When CaBeO$_2$ in P2$_1$/c, No. 14 is calculated with r2SCAN, the formation energy is -3.0 eV per atom.

When CrThOsO$_6$ in P312, No. 149 is calculated with r2SCAN+U, the formation energy is -2.5 eV per atom.